DFT results

| crystal | space group | system | functional | result |
|---|---|---|---|---|
| RuV2 | No. 164 | same cell size and shape as Ta2Ru | DFT-PBEsol | resistivity times mean free path, ρλ (along c) 12.68 10⁻¹⁶ Ω m² |
| In3Cu2 | No. 164 | - | DFT (r2SCAN) | resistivity times mean free path, ρλ (along c) 10.07 10⁻¹⁶ Ω m² |
| Rh3Ca2Sb | No. 166 | same cell size and shape as Ca2Rh3As | DFT-PBEsol | resistivity times mean free path, ρλ (along c) 13.85 10⁻¹⁶ Ω m² |
| Ga2Zr3Sc | No. 115 | - | DFT (r2SCAN) | resistivity times mean free path, ρλ (along c) 28.74 10⁻¹⁶ Ω m² |
| ZnLiBa4 | No. 123 | - | DFT (r2SCAN) | resistivity times mean free path, ρλ (along c) 44.27 10⁻¹⁶ Ω m² |
| Pt2IrW3 | No. 123 | - | DFT-PBEsol | resistivity times mean free path, ρλ (along c) 17.38 10⁻¹⁶ Ω m²; Poisson's ratio (Hill average) 0.279; longitudinal speed of sound in a polycrystal 5.208 km/s; transverse speed of sound in a polycrystal 2.885 km/s; elastic Debye temperature 388.2 K |
| Ga3AuBa | No. 107 | - | DFT (r2SCAN) | resistivity times mean free path, ρλ (along c) 22.23 10⁻¹⁶ Ω m² |
| CaCuSiGe2 | I4mm | - | DFT-PBEsol | resistivity times mean free path, ρλ (along c) 54.98 10⁻¹⁶ Ω m² |
| AlY3Mg2 | No. 164 | same cell size and shape as Mg2Y3In | DFT (r2SCAN) | resistivity times mean free path, ρλ (along c) 18.18 10⁻¹⁶ Ω m² |
| Al2CuRu3 | No. 123 | - | DFT (r2SCAN) | resistivity times mean free path, ρλ (along c) 8.820 10⁻¹⁶ Ω m² |
| ZnNbTa | No. 129 | - | DFT-PBEsol | resistivity times mean free path, ρλ (along c) 17.38 10⁻¹⁶ Ω m² |
| ZnHf2La | No. 123 | - | DFT (r2SCAN) | resistivity times mean free path, ρλ (along c) 22.13 10⁻¹⁶ Ω m² |
| Cu3Te2 | No. 99 | - | DFT (r2SCAN) | resistivity times mean free path, ρλ (along c) 30.57 10⁻¹⁶ Ω m² |
| Ga2IrRuSr | No. 119 | - | DFT (r2SCAN) | resistivity times mean free path, ρλ (along c) 33.20 10⁻¹⁶ Ω m² |
| Nb3Mo2 | I4/mmm | - | DFT (r2SCAN) | resistivity times mean free path, ρλ (along c) 8.972 10⁻¹⁶ Ω m² |
| InLaMg2Si | No. 107 | - | DFT (r2SCAN) | resistivity times mean free path, ρλ (along c) 12.55 10⁻¹⁶ Ω m² |
| Sc3S2 | No. 166 | uniaxially strained by +2.4% along [0001] | DFT (r2SCAN) | resistivity times mean free path, ρλ (along c) 18.38 10⁻¹⁶ Ω m²; energy relative to the unstrained cell 4.354 meV/atom; uniaxial stress, positive in tension 2.956 GPa |
| LaScRh | P4/nmm | - | DFT-PBEsol | resistivity times mean free path, ρλ (along c) 8.182 10⁻¹⁶ Ω m² |
| Sn2CuSb | No. 160 | - | DFT-PBEsol | resistivity times mean free path, ρλ (along c) 6.092 10⁻¹⁶ Ω m² |
| LiAu4 | No. 139 | - | DFT (r2SCAN) | resistivity times mean free path, ρλ (along c) 15.88 10⁻¹⁶ Ω m² |
| Ag3ZnIn2 | P4/mmm | - | DFT (r2SCAN) | resistivity times mean free path, ρλ (along c) 12.33 10⁻¹⁶ Ω m² |
| InSn2Au | No. 139 | same cell size and shape as AuAg2In | DFT (r2SCAN) | resistivity times mean free path, ρλ (along c) 6.257 10⁻¹⁶ Ω m² |
| Al2Rh3Y | No. 191 | same cell size and shape as YCu3Al2 | DFT (r2SCAN) | resistivity times mean free path, ρλ (along c) 5.627 10⁻¹⁶ Ω m² |
| CuRhLa2C | No. 123 | - | DFT (r2SCAN) | resistivity times mean free path, ρλ (along c) 16.93 10⁻¹⁶ Ω m² |